Calculated properties

formula, symmetry, case, functional, remark, result
Mn3Co8Si5, Pm-3m, "Re substituting for Mn, 1 in 6", r2SCAN+rVV10, doubtful: it includes the strain energy of another functional's geometry, energy of substitution 1.92 eV
La2ScInO6, P2_1/c, -, GGA-PBEsol, -, Hill-averaged shear modulus GH 69.32 GPa; Hill Young's modulus EH 181.8 GPa; Poisson's ratio (Voigt–Reuss–Hill average) 0.311; longitudinal wave speed cL in a polycrystal 6.202 km s⁻¹; polycrystalline shear wave velocity 3.249 km s⁻¹
ordered In0.2Al0.8P, I-4m2, "neutral vacant P site (site 2 of 3), pure-element reservoirs, 50-atom supercell", GGA-PBEsol, -, E_f 4.17 eV
La2ZnO4, P-1, "S substituting for O (site 4 of 4), 1 in 16", RS-DDH, -, calculated largest gap near EF 5.098 eV; calculated highest occupied to lowest unoccupied eigenvalue gap 5.098 eV
Fe5Ge3, P6_3/mcm, "Ge-site Al, 1 out of 12", HSE06, -, density of electronic states g(E) within roughly 0.4 eV on either side of the Fermi level 0.304 states/eV per atom; spin polarisation in the vicinity of the Fermi level -17.07 %; net magnetic moment of the simulation cell (spin only) 55.97 μB; maximum site-projected spin moment 3.278 μB
ordered Hf0.5Ti0.5SSe, C2/m, "S-site N, 1 out of 12", SG4, doubtful: it includes the strain energy of another functional's geometry, energy of substitution 0.80 eV
IrCu3, P4/nmm, -, GGA-PBEsol, -, formation energy 0.04 eV/atom
(10-10)-oriented BaNi2Ge surface, P6_3/mmc, 10.7 Å thick, LDA, -, WF 2.41 eV
(110)-oriented CuAlGe surface, F-43m, 4.1 Å thick, LDA, doubtful, WF 4.69 eV
ThCoSb, F-43m, -, r2SCAN0, -, calculated largest gap near EF 1.896 eV; calculated highest occupied to lowest unoccupied eigenvalue gap 1.896 eV
ordered In0.8Ga0.2As, Cm, "neutral antisite Ga on the In sublattice (site 1 of 4), pure-element reservoirs, 30-atom supercell", SevenNet-0 (machine-learned potential), -, E_f -0.21 eV
Sc4Zn3Si, R-3m, "(10-10) surface, 4.0 Å film", r2SCAN+D3(BJ), doubtful: it includes the strain energy of another functional's geometry, γ_surf 1.65 J/m^2
Mg2Cu3Ga, P6_3/mmc, -, r²SCAN, -, formation energy -0.24 eV/atom
AuAg4, -, "(110) surface slab, ~9 Å thick ({210} of the parent cubic lattice), outermost Ag replaced by In", GGA-PBEsol, -, WF 4.19 eV
LaY5As6, C2/m, "(010) surface, 18.5 Å film", GGA-PBEsol, -, calculated band-gap energy 0.00 eV
CsCl-type ScAu, -, "Sc-site Hf, 1 out of 16", r2SCAN-L, -, density of electronic states g(E) within roughly 0.4 eV on either side of the Fermi level 0.843 states/eV per atom
TiAu2Zn2, Cmcm, "neutral vacant Zn site (14-fold site), pure-element reservoirs, 30-atom supercell", r²SCAN, -, E_f 0.53 eV
HfZr2S3Se3, R3, -, r2SCAN+rVV10, -, electron effective mass m* 0.60 m_0
Cu3Sn, P6_3/mmc, "Cu-site Ta, 1 out of 18", r²SCAN, -, lattice constant a 5.571 Å; lattice constant c 4.300 Å; ⟨d⟩ from the doped site to its 12 NNs 2.761 Å; lattice volume change on a per-atom basis 2.987 %
Ti5Zn2Al, I4/mmm, "Ti-site vanadium (next to 4 Al and 8 Ti), 1 out of 20", r²SCAN, -, lattice constant a 3.989 Å; lattice constant c 15.84 Å; ⟨d⟩ from the doped site to its 12 NNs 2.808 Å; lattice volume change on a per-atom basis -0.836 %
Ca3Pt8In, Cm, "Ca-site Na (next to 4 Ca and 12 Pt), 1 out of 9", vdW-DF3-opt2, -, density of electronic states g(E) within roughly 0.4 eV on either side of the Fermi level 0.440 states/eV per atom
(100)-oriented CaIr2GaSi surface, P4/nmm, 6.2 Å thick, LDA, -, WF 4.50 eV
avogadrite (potassium tetrafluoroborate), -, "(100) facet, 13.0 Å thick", HSE06, -, calculated band-gap energy 9.14 eV
(010)-oriented TaIr5 surface, Cmmm, 11.6 Å thick, r²SCAN, -, mean nearest-neighbour distance 2.666 Å; slab thickness d between the centres of the outermost atoms 9.494 Å; min. internuclear distance 2.631 Å
calcium scandate, Cmcm, -, r2SCAN+rVV10, doubtful: it includes the strain energy of another functional's geometry, formation energy -3.75 eV/atom
NbWMo2, Immm, "(100) surface, 9.5 Å film", HISS, -, calculated band-gap energy 0.00 eV
Pt4Ag, R-3m, "(10-11) surface, 4.8 Å film", r²SCAN, -, density of electronic states g(E) within roughly 0.2 eV on either side of the Fermi level 1.262 states/eV per atom
(11-20)-oriented TiZnGa surface, P-6m2, 4.2 Å thick, r2SCAN+SOC, -, calculated band-gap energy 0.00 eV
(11-20)-oriented BaZnAl2 surface, R-3m, 8.6 Å thick, TM, -, density of electronic states g(E) within roughly 0.2 eV on either side of the Fermi level 0.648 states/eV per atom
ordered Sn0.5Ge2Si0.5N4, F-43m, "neutral vacant N site (next to 3 Ge and 1 Sn), 28 atoms per supercell", vdW-DF-C09, -, calculated largest gap near EF 1.216 eV; calculated highest occupied to lowest unoccupied eigenvalue gap 0.000 eV
TiTa4NbGe3, R3, -, PET-OMat-S (machine-learned potential), -, highest zone-center phonon frequency of the computed cell 271.7 cm-1
(001)-oriented NiBi2 surface, Pa-3, 9.7 Å thick, LDA, doubtful: it includes the strain energy of another functional's geometry, γ_surf 0.59 J/m^2